Calculated properties

MACE-MPA-0 (machine-learned potential) gives BaSrCaWO6 [I-4, #82] (remark: doubtful: the cell and its end members may not have kept one structure) an enthalpy of mixing ΔH_mix from the I4/m end members Ba2CaWO6 and Sr2CaWO6 of 7.354 meV atom⁻¹.